formula  symmetry  case  functional  calculated min. direct gap [eV]  lab value
wurtzite gallium mononitride  P6_3mc, hexagonal  -  GW (G0W0 from PBE)  3.119  band gap = 3.4 eV (hexagonal)
LiBPbO4  I-4, tetragonal  -  HSE06@PBE  3.123  -
B1 lead monosulfide  -  under biaxial strain of +3.6% in the (001) plane  B3LYP  1.615  unstrained PbS (rocksalt, Fm-3m): smallest direct gap = 0.41 eV (300 K, direct)
ZrPdSi  F-43m, cubic  -  HSE03  1.564  -